Simulation summary

At the r²SCAN level, vacancy-compensated Zr-doped zinc-blende Al$_{0.75}$Sc$_{0.25}$N (Zr on 6.25% and vacancies on 2.08% of cation sites) (stress-free, one quasi-random Al32Sc12Zr3N48 cell) (remark: the same calculation in HSE06 missed its lab check) shows a theoretical energy band gap (counting any defect levels) of 2.1 eV.

At the HSE06 on r2SCAN+rVV10 geometries level, LaLuO$_{3}$ with the perovskite structure ((001) film at -3% biaxial strain, space group P21/m) (remark: not checked against measurements; 4f levels left out) shows a theoretical energy band gap of 6.5 eV.

At the HSE06 on r2SCAN+rVV10 geometries level, the 180° domain wall on (31-40) in wurtzite GaN (an IDB* with a kink every 3½ cells, whose step moves those kinks) (remark: not checked against measurements; small changes of the gap are unreliable) shows a theoretical energy band gap (of a single domain, on the supercell's k-mesh) of 3.2 eV, a theoretical energy band gap (with the walls, on the supercell's k-mesh) of 3.2 eV, a ΔE$_{v}$ (relative to single domain) of 0.03 eV and a conduction band edge relative to a single domain's of 0.03 eV.

According to HSE06 on r2SCAN+rVV10 geometries, AlN (wurtzite), O content 6.25% of anion sites, compensating cation vacancies 2.08% of cation sites ((0001) film at +1% biaxial strain, Al47N45O3 cell) (remark: this method missed its lab check) has a theoretical energy band gap (counting any defect levels) of 4.5 eV.

At the HSE06 on r2SCAN+rVV10 geometries level, Mg/Nb co-substituted GaN in the layered hexagonal phase, kept flat, with cation-site fractions of 33.3% and 16.7%, respectively (stress-free, one quasi-random Ga24Mg16Nb8N48 cell) (remark: this method missed its lab check) shows a theoretical energy band gap (counting any defect levels) of 2.2 eV.

According to LDA, ytterbium-doped zinc blende GaN, 8.33 at.% on the cation sublattice (stress-free, one quasi-random Ga44Yb4N48 cell) (remark: the same calculation in HSE06 missed its lab check; 4f levels left out) has a theoretical energy band gap (counting any defect levels) of 2.0 eV.

At the HSE06 on r2SCAN+rVV10 geometries level, SrSnO$_{3}$ with the perovskite structure ((110) film at -2% biaxial strain, space group Pnma) (remark: not checked against measurements) shows a theoretical energy band gap of 3.9 eV.

At the HSE06 on r2SCAN+rVV10 geometries level, a van der Waals heterostructure of monolayer SnSe$_{2}$ on polar monolayer Ga$_{2}$Se$_{3}$ (α-In$_{2}$Se$_{3}$ structure) (1×1 on 1×1 cells, the polar layer strained to fit, the polar layer's dipole away from SnSe2, which lies on its sixfold side) (remark: not checked against measurements) shows a theoretical energy band gap of 1.5 eV.

According to HSE06 on r2SCAN+rVV10 geometries, Be-doped, O-deficient tetragonal Hf$_{0.5}$Zr$_{0.5}$O$_{2}$ (P42/nmc) with Be on 3.12% of cation sites and compensating vacancies on 1.56% of O sites (clamped to the polar phase's (111) plane at +2% biaxial strain, in its own lowest orientation, one quasi-random Zr16Hf15BeO63 cell) (remark: not checked against measurements; the tetragonal cell is distorted, and is tetragonal only on average) has a theoretical energy band gap (counting any defect levels) of 5.6 eV.

At the LDA level, antipolar orthorhombic (Pbca) ZrO2 with Y on 6.25% of the cation sites, Ti on 3.12% of the cation sites and compensating vacancies on 1.56% of the O sites (stress-free, one quasi-random Zr29Y2TiO63 cell) (remark: not checked against measurements) shows a theoretical energy band gap (counting any defect levels) of 3.2 eV.

According to HSE06 on r2SCAN+rVV10 geometries, wurtzite Al$_{0.75}$Sc$_{0.25}$N doped with 16.7% La on the cation sites ((0001) film at 0% biaxial strain, one quasi-random Al28Sc12La8N48 cell) (remark: this method missed its lab check) has a theoretical energy band gap (counting any defect levels) of 3.3 eV.

At the LDA level, HfO$_{2}$ + 6.25 at.% Y + 6.25 at.% Nb (cation basis), orthorhombic Pbca, antipolar (stress-free, one quasi-random Hf28Y2Nb2O64 cell) (remark: not checked against measurements) shows a theoretical energy band gap (counting any defect levels) of 3.2 eV.

At the HSE level, Zn-doped, O-deficient tetragonal ZrO$_{2}$ (P42/nmc) with Zn on 6.25% of cation sites and compensating vacancies on 3.12% of O sites (stress-free, one quasi-random Zr30Zn2O62 cell) (remark: not checked against measurements) shows a theoretical energy band gap (counting any defect levels) of 5.6 eV.

According to HSE06 on r2SCAN+rVV10 geometries, rutile TiO2 with 2 Al for Ti and 1 O vacancy in 8 formula units (lowest arrangement found, (100) film at +1% biaxial strain, space group P1) (remark: not checked against measurements) has a theoretical energy band gap of 3.8 eV.

At the HSE06 on r2SCAN+rVV10 geometries level, scandium-doped zinc blende AlN, 16.7 at.% on the cation sublattice (stress-free, one quasi-random Al40Sc8N48 cell) (remark: this method missed its lab check) shows a theoretical energy band gap (counting any defect levels) of 4.3 eV.

According to DD-PBE0 on r2SCAN+rVV10 geometries, an anatase TiO$_{2}$ supercell of 16 formula units with 2 Ti replaced by In and 1 O vacancy (lowest arrangement found, stress-free, space group Pm) (remark: not checked against measurements) has a theoretical energy band gap of 3.8 eV.